Calculated properties

YScInN3 (#107), +1.6% (001) biaxial strain, out-of-plane dimension fixed | LDA | calculated smallest direct gap: 0.559 eV
TiSiC2 (#31) | r²SCAN+SOC | calculated smallest direct gap: 1.453 eV
Rb2HfFBr5 (#107) | HSE | calculated smallest direct gap: 4.331 eV
LaGe2NbO8 (#119) | v2-sregTM | calculated smallest direct gap: 2.694 eV